DFT results

HSE06 predicts that Y3ScO (Pm-3m) has a density of states within about 0.4 eV of the Fermi level of 0.993 states/eV per atom. PBEsol predicts that the (11-20) surface of Sc3HfC2S2 (P3m1) (6.8 Å film) has a density of states within about 0.2 eV of the Fermi level of 0.344 states/eV per atom. HSE06 predicts that HfO₂(010) surface (Pbcn) (d_slab = 11.4 Å) has a surface energy of 1.41 J/m². HSE06 predicts that Au₂Sn₂Sb(010) surface (Cmc2₁) (d_slab = 12.6 Å) has a density of states within about 0.2 eV of the Fermi level of 0.367 states/eV per atom. BEEF-vdW predicts that UAg₂Tl₂Se₄(010) surface (C2/m) (d_slab = 8.3 Å) has a density of states within about 0.2 eV of the Fermi level of 0.355 states/eV per atom, a spin polarisation near the Fermi level of 100 % and a largest spin moment on one atom of 2.422 μB. r2SCAN predicts that a neutral vacant molybdenum site (VMo) (next to 2 S, 2 Se and 2 Te) in a sheet of ordered MoS₀.₅SeTe₀.₅ (supercell size: 36 atoms) (remark: doubtful) has a work function of 4.72 eV. HSE06 predicts that V₂HfMoO₈(100) surface (Cmm2) (d_slab = 9.8 Å) (remark: doubtful) has an electron affinity of 5.90 eV. HSE06 predicts that LaInOSe₂(110) surface (Aem2) (d_slab = 7.9 Å) has a surface energy of 0.54 J/m². r2SCAN gives the (100) surface of BaSrMg2Bi4 (I4mm) (11.6 Å film) a work function of 3.76 eV. MACE-MPA-0 (machine-learned potential) gives a neutral Rh vacancy (11-fold site) in SrRh6GeAs3 (P-6m2) (33-atom cell, from the pure elements) a defect formation energy of 1.36 eV. r2SCAN predicts that SrMgAuAg (R3m) has a lattice constant a of 4.704 Å and a lattice constant c of 15.91 Å. r2SCAN gives Rb₂NaMnF₆(100) surface (I4/mmm) (d_slab = 11.7 Å) an electron affinity of 4.30 eV. vdW-DF3-opt2 gives Ga₄AlBN₄Sb₂ (Cm) (remark: doubtful: it includes the strain energy of another functional's geometry) an energy of formation of -0.13 eV per atom. SevenNet-0 (machine-learned potential) gives Cl substituting for S in Mo4GaTe4S4 (I-4m2) (1 in 8) a substitution energy of 0.06 eV. r²SCAN+rVV10 gives Sr₃Al₂Ge₂(010) surface (Immm) (d_slab = 12.0 Å) (remark: doubtful: it includes the strain energy of another functional's geometry) a surface energy of 1.01 J/m². r2SCAN predicts that a tantalum atom occupying a zirconium lattice site (TaZr) (site 1 of 2) in ZrCo₃B₂ (R-3m) (site fraction 1/6) has a lattice constant a of 8.339 Å, a lattice constant c of 8.924 Å, a mean distance from the doped site to its 20 nearest neighbours of 2.884 Å and a change in volume per atom of -0.908 %. r2SCAN gives H substituting for O (site 3 of 4) in YLuGe2O7 (C2) (1 in 21) a net spin moment of the cell of 1 μB and a largest spin moment on one atom of 0.092 μB. HSE06 predicts that Mg₄SnTeSe₄ (Cm) has a computed band gap of 2.21 eV. PBEsol gives Sc₅FeZn₄(110) surface (P4/mmm) (d_slab = 9.1 Å) a density of states within about 0.2 eV of the Fermi level of 1.070 states/eV per atom, a spin polarisation near the Fermi level of -17.68 % and a largest spin moment on one atom of 1.337 μB. optB88-vdW predicts that Cd3ZnS3Se (Cm) has a mean electron mass of 0.11 electron masses. MACE-MPA-0 (machine-learned potential) gives CsRbMgCdSb2 (Pmm2) a volume of 36.7 Å³ per atom. r2SCAN gives a titanium atom occupying a scandium lattice site (TiSc) in ScIrSn (P4/nmm) (site fraction 1/8) a lattice constant a of 4.234 Å, a lattice constant c of 6.641 Å, a mean distance from the doped site to its 9 nearest neighbours of 2.861 Å and a change in volume per atom of -1.273 %. r2SCAN predicts that FeNiB (Pnma) (remark: doubtful: it includes the strain energy of another functional's geometry) has an energy of formation of -0.25 eV per atom. PBEsol gives a germanium atom occupying an indium lattice site (GeIn) in Sc₂InSe (R-3m) (site fraction 1/7) a substitution energy of -0.54 eV.